Calculated properties

AuAc4S7 [C2/m] by r2SCAN+rVV10 -> ε″ (interband, 0.5 eV) 0.00, ε″ (interband, 0.75 eV) 0.00, ε″ (interband, 1 eV) 0.00, ε″ (interband, 1.25 eV) 0.00, ε″ (interband, 1.5 eV) 0.09, ε″ (interband, 2 eV) 0.43
AgYBaSe3 [Cmcm] by r2SCAN+rVV10 -> shear modulus μ 26.9 GPa, modulus of elasticity in tension 68.5 GPa, Poisson coefficient 0.27, mass density 5.92 g/cm^3, bulk modulus under hydrostatic loading 50.4 GPa, universal anisotropy index (5G_V/G_R + K_V/K_R − 6) 0.63
Ga2Y [P6/mmm] by r2SCAN (remark: metallic, and in good metals electrons carry most of the heat) -> carrier thermal conductivity at 300 K according to the Wiedemann–Franz law 26 W m⁻¹ K⁻¹, Pugh's ratio B/G 1.30, longitudinal sound velocity 5.24 km s⁻¹, speed of sound (transverse waves) 3.23 km s⁻¹, mean sound speed 3.57 km s⁻¹, Debye temperature (Θ_D) 386 K, minimum lattice contribution to the thermal conductivity 0.86 W m⁻¹ K⁻¹
Cu4PdMn [C2/m] by r2SCAN -> incompressibility 151 GPa
InZrPt2 [Pmmn] by r2SCAN -> CIE L* 76, a* coordinate in CIELAB color space 1, CIELAB yellow-blue coordinate b* 2, CIE 1976 a,b chroma 2
In3Au2CuY2Ca [Amm2] by r2SCAN -> V_zz at the Cu nucleus 2.63 ×10²¹ V/m², Cu-site field-gradient asymmetry parameter 0.04, magnitude of the Cu quadrupole coupling constant 14.0 MHz, frequency of the uppermost Cu NQR line 7.01 MHz
PdNi8Sc3 [R3m] by r2SCAN -> net magnetic moment μ 0.14 μB per atom
Li2FeBr4 [Cmmm] by r2SCAN+U -> shear modulus μ 13.9 GPa, modulus of elasticity in tension 34.5 GPa, Poisson coefficient 0.25, mass density 3.94 g/cm^3, bulk modulus under hydrostatic loading 22.2 GPa, universal anisotropy index (5G_V/G_R + K_V/K_R − 6) 0.28
Ga2Pd9Te [P4/mmm] by r2SCAN -> formation energy -0.37 eV/atom
triclinic H3BO3 [P-1] by r2SCAN+rVV10 -> shear modulus μ 10.3 GPa, modulus of elasticity in tension 26.2 GPa, Poisson coefficient 0.28, mass density 1.69 g/cm^3, bulk modulus under hydrostatic loading 14.5 GPa, universal anisotropy index (5G_V/G_R + K_V/K_R − 6) 5.8; vs measured: density 1.5 g/cm³ (triclinic, 298 K)
RhW3Nb4 [Pmmm] by r2SCAN -> electronic density of states N(E_F) with SO coupling 0.61 per eV per atom, spin-orbit-corrected cohesive energy E_coh 6.80 eV/atom
Zr5Hf2Sc [I4/mmm] by r2SCAN -> plasma energy ħω_p 5.06 eV, Fermi velocity v_F (rms) 3.96 ×10⁵ m/s, ρ_0 × λ 8.06 ×10⁻¹⁶ Ω m², minimum plasma frequency 4.97 eV, largest principal value of ω_p 5.11 eV, ρλ product along the best axis 7.94 ×10⁻¹⁶ Ω m²
Au4Ti3Zr [P4mm] by r2SCAN -> electronic density of states N(E_F) with SO coupling 0.49 per eV per atom
TiZrPb2O6 [I4mm] by r2SCAN -> mass density 7.94 g/cm^3
Sr2Ba2Sb3 [C2/m] by r2SCAN+rVV10 -> E_hull 66 meV per atom, cohesion energy 3.62 eV/atom, mass density 4.77 g/cm^3, DFT+SOC formation energy -1.227 eV/atom
VBiAgO5 [P-1] by r2SCAN -> effective mass of electrons at an angle of 3° to the crystallographic a axis 5.2 mₑ, electron effective mass at 7° from the b axis 32 mₑ